First-principles data

According to r²SCAN, N on O's site next to a vacancy of La in rhombohedral LaAlO3 (R-3c) (charge +1, C1 symmetry, further mode above the host's phonon bands: the 3rd highest of 3, largest on an O with 2 Al and 3 La as neighbours) has a harmonic wavenumber of 785 cm-1. At the HSE06 on r2SCAN+rVV10 geometries level, the antipolar Pbca phase of ZrO2 with Ca substituted on 6.25% of the cation sites and 3.12% of the O sites vacant for charge compensation (in-plane cell vectors of the polar phase's (111) plane scaled by +2% biaxial strain, own orientation of lowest energy, one special quasi-random Zr30Ca2O62 cell) (remark: not checked against measurements) shows a calculated band gap (counting any defect levels) of 5.2 eV. According to r²SCAN, a Zn atom (with a share of the trapped electrons; neighbours O at 1.97, 2.03 and 2.06 Å; nearest metal In at 2.64 Å; 1.96 Å from the defect) at an O vacancy with one H 4.2 Å away (charge -1; as H on metal; the missing O was bonded to 2 In and 2 Zn; the metals nearest to the vacant site are In at 1.6 Å, Zn at 2.0 Å, Zn at 2.5 Å, In at 3.1 Å and Zn at 3.3 Å) in In-Zn-O in the amorphous phase (In:Zn at. ratio 1:2) (remark: not checked against measurements; a learned potential made the glass; it may ionize in a larger cell; metals trap two of the electrons, and in HSE06 such forms are almost never as stable as charge +1; without the cell's charged background, about 0.2 eV higher per unit of positive charge; with the core hole its sign may differ) has an initial-state Zn 1s binding-energy shift (relative to its element's mean in the defect-free film) of 0.61 eV and an initial-state Zn 1s binding-energy shift (relative to the same atom without the defect) of 0.76 eV. According to HSE06//r2SCAN+rVV10, a rearranged form of bare β-Ga2O3(010), after adsorbing 10.2 HCl per nm² (1.37 nm² cell) (remark: a rebuilt layer, which a real surface needn't reach) has a highest occupied level of the slab's upper half (relative to vacuum) of -9.08 eV and a lowest unoccupied level of the slab's upper half (relative to vacuum) of -4.00 eV. According to r2SCAN molecular dynamics, one impact of a neutral 35 eV Ar atom on amorphous SiO2 with 1.4 free OH per nm² (incident along the normal, on a line that passes 0.34 Å from O 0.6 Å below the top and 1.46 Å from Si 1.2 Å below the top, slab at 0 K, depths below the host's highest atom, negative above it) (remark: one trajectory, not a mean; a learned potential made the glass) has a depth of the projectile (at 38.3 fs) of 0.46 Å, a depth of the projectile (at 51.6 fs) of 0.87 Å, a depth of the projectile (at 92.1 fs) of 1.96 Å, a depth of the projectile (at 135.4 fs) of 2.99 Å, a depth of the projectile (at 216.9 fs) of 3.67 Å and a depth of the projectile (at 325.6 fs) of 2.78 Å. According to r²SCAN, a Ga atom (bonded to 4 O; 3.92 Å from the defect) at interstitial H (charge -1; as H on metal; nearest metals Zn at 1.6 Å, Zn at 1.7 Å, Ga at 3.0 Å, Ga at 3.1 Å and Zn at 3.6 Å) in amorphous In-Ga-Zn-O (In:Ga:Zn = 1:1:4) (remark: not checked against measurements; a learned potential made the glass; usually not the lowest form at this charge; without the cell's charged background, about 0.2 eV higher per unit of positive charge; with the core hole its sign may differ) has an initial-state Ga 1s binding-energy shift (relative to its element's mean in the defect-free film) of -0.29 eV and an initial-state Ga 1s binding-energy shift (relative to the same atom without the defect) of 0.06 eV. According to PBEsol, Ca/Hf co-doped BaTiO3 perovskite (4 Ca replacing Ba and 4 Hf replacing Ti per 8 f.u.) (single stress-free SQS cell, P1) (remark: not checked against measurements) has a highest zone-center optical phonon (40-atom cell, no LO-TO splitting) of 823 cm-1. According to harmonic transition-state theory on rev-vdW-DF2, the reaction Co(acac)3* → Co(CH3C(O)CHC(CH2)O)(acac)2* + H* on Co/Si-terminated CoSi(100) precovered with 1.9 N(CH3)2 per nm² (1.56 nm² cell, acac: acetylacetonate) (remark: this method missed its lab check on clean surfaces' barriers; may be too fast, as any rise to the separated fragments isn't counted) has a log10 of the forward rate constant in s⁻¹ (200 °C) of 8.9, a log10 of the forward rate constant in s⁻¹ (300 °C) of 9.7 and a log10 of the forward rate constant in s⁻¹ (400 °C) of 10.2. At the optB88-vdW//rev-vdW-DF2 level, breakdown of Hf(NH2)Br already adsorbed on Hf/N-terminated HfN(100) into HfBr* and NH2* (remark: the same calculation in rev-vdW-DF2 missed its lab check) shows an activation barrier from the adsorbed reactant of 1.52 eV. At the r²SCAN level, the B-Ca pair (B_Al–Ca_Al) in AlN (charge-state-specific ground-state geometry) (remark: not checked against measurements) shows a lowest principal value of the elastic dipole (positive if it expands the crystal) (charge +1, Fermi level at the valence band top) of 3.1 eV, a middle principal value of the elastic dipole (positive if it expands the crystal) (charge +1, Fermi level at the valence band top) of 11.6 eV and a highest principal value of the elastic dipole (positive if it expands the crystal) (charge +1, Fermi level at the valence band top) of 17.1 eV. At the r2SCAN with semicore states level, a Ga atom (bonded to 4 O at 1.81 to 1.86 Å) in amorphous Ga-Zn oxide (Ga:Zn = 1:2) (defect-free, quenched sample 4) (remark: such values missed their lab check; a learned potential made the glass) shows a quadrupole coupling C_Q of ⁷¹Ga of 13.5 MHz. At the r2SCAN ΔSCF on r2SCAN+rVV10 geometries level, a Cl atom (in Cl5Si2; bonded to Si; one of 5 alike) of reacted Si2Cl6 (split into Cl5Si2 (on O) and Cl (on Zn)) on hydroxylated wurtzite ZnO(0001) with a bridging OH density of 5.6 × 10¹⁴ cm⁻² (surface coverage 0.92 nm⁻²) (remark: its lab check passed, but had no case like this; the slab has an unscreened polarization field; the slab's own field lowers the top's lines by roughly 0.2 eV against the substrate's; other products may be lower) shows a core-level Cl 2p3/2 binding energy (from the vacuum level of the adsorbate-free surface, calibrated to one measured line) of 203.90 eV. At the r2SCAN+rVV10 level, the ligand transfer F* + BCl3 → Cl* + BFCl2, which hands Cl to a top Al atom (originally bonded to 5 F; already with 1 Cl in place of as many F) on α-AlF3(01-12) at its fivefold-coordinated site (1.92 nm² slab cell) (remark: other bonds change too) shows a zero-point correction to the adsorption energy before reaction of 0.02 eV. According to r²SCAN, Br trapped at a vacancy of Os in OsAl (Pm-3m) (Br next to 8 Al and 6 Os) has a shortest Br-Al distance of 2.77 Å, a shortest Br-Os distance of 3.02 Å and a distance of Br from the nearest ideal Os site (a vacated one) of 0.00 Å. At the rev-vdW-DF2 level, O(ads) on the (Si,Ti)-terminated (0001) face of Ti5Si3 (weakest-bound O at 10.4 atoms/nm² (5/cell), most stable site, others still adsorbed) (remark: metastable, as a structure with one of the layer's atoms under the surface lies lower) shows a vibrational frequency of O in the fixed host (lowest of three modes) of 425 cm⁻¹, a vibrational frequency of O in the fixed host (middle of three modes) of 475 cm⁻¹ and a vibrational frequency of O in the fixed host (highest of three modes) of 626 cm⁻¹. According to r2SCAN on r2SCAN+rVV10 geometries, the reaction Si-O + H2S → Si-SH + H-O of one molecule with one Si-O bond in borophosphosilicate glass with three B and two P to 14 Si (modelled as Si28B6P4O75) (at one 1.66 Å bond picked for a low transition state, with the attacked Si bonded to 4 O, and the leaving O to 1 P and 1 Si at an angle of 123° to the bond) (remark: the same calculation in r2SCAN+rVV10 missed its lab check on reaction energies; the glass is a bond-switching model; other bonds change too; includes a lasting rearrangement of the glass) has a reaction energy (from the free gas and the empty glass, negative if favourable) of 0.45 eV. According to TASK on r2SCAN geometries, 3C-SiC:Tl (F-43m, 1.56% of C sites, [Tl] = 7.6×10²⁰ cm⁻³) (periodically doped with neutral impurities, r2SCAN cell parameters from before doping, excluding SOC) (remark: not checked against measurements) has a calculated change in the band gap on doping (between the host-like band edges) of 0.102 eV. At the transition-state theory on rev-vdW-DF2//r2SCAN+rVV10 level, the reaction SiH3(NiPr2) → SiH3* + NiPr2* (dissociative adsorption) on bare GaAs(110) (1.35 nm² cell) (remark: r2SCAN+rVV10 missed its lab check on barriers; a higher saddle may lie on the way) shows a log10 of the rate constant of crossing the barrier in s⁻¹ (from the adsorbed state, 100 °C) of -6.6, a log10 of the rate constant of crossing the barrier in s⁻¹ (from the adsorbed state, 200 °C) of -2.5, a log10 of the rate constant of crossing the barrier in s⁻¹ (from the adsorbed state, 300 °C) of 0.1 and a log10 of the rate constant of crossing the barrier in s⁻¹ (from the adsorbed state, 400 °C) of 2.0. According to r2SCAN on r2SCAN+rVV10 geometries, an N atom (bonded to 3 C and Al) of intact adsorbed AlH3(NMe3) on clean Cu(111) (surface coverage 1.14 nm⁻²) (remark: at best metastable, as a reacted form is lower) has a Bader charge of N (ground state) of -1.28 e. At the DD-PBE0 on HSE06 geometries level, the Ge-Ge pair (Ge_Al–Ge_Al) in alpha-Al2O3 (R-3c) (q = +1, S = 1/2, approximately C3 symmetry) (remark: this charge is never the stable one) shows a net spin on all the Al atoms of 0.01 electrons, a net spin on all the Ge atoms of 0.41 electrons and a net spin on all the O atoms of 0.58 electrons. According to HSE06 on r2SCAN+rVV10 geometries, monoclinic P21/c HfO2 with 6.25% cation-site In doping and 1.56% of O sites vacant for charge compensation (in-plane cell vectors of the polar phase's (111) plane scaled by +2% biaxial strain, own orientation of lowest energy, one special quasi-random Hf30In2O63 cell) (remark: not checked against measurements) has an energy relative to the polar Pca21 film of -1.0 meV per formula unit. At the HSE06 on r2SCAN+rVV10 geometries level, Mn-doped layered hexagonal ZnO (16.7% of cation sites, layers held flat) (fully relaxed Zn40Mn8O48 supercell, one special quasi-random structure) (remark: this method missed its lab check; a structure has almost no gap, so the k-mesh may be too coarse) shows a calculated band gap (counting any defect levels) of 0.9 eV. At the G₀W₀@r2SCAN + r2SCAN relaxation energies level, interstitial Pd (Pd_i) in cubic La2O3 (Ia-3) (remark: a lower state may be missing; the guest may have taken a host atom's site; less sure for a partly filled d or f shell; r2SCAN misplaces the host's 4f levels; a charge may not be stable; the host's gap may be too narrow; not converged with the cell's size; not checked against measurements) shows a transition level above valence band (-2/-3) of 5.10 eV. At the HSE06 ΔSCF on r2SCAN geometries level, Cl on S's site next to Ta on W's site in 2H-WS2 (P63/mmc) (2H polytype, at the measured lattice, charge 0, atom: Ta with 5 S at 2.42 to 2.43 Å and 1 Cl at 2.50 Å, part of the defect) (remark: such values missed their lab check, which had only other elements; the frozen core may make Ta's shifts 10 to 20% too large) shows a core-level Ta 4f binding-energy shift (relative to Ta on W's site at charge -1) of 0.75 eV.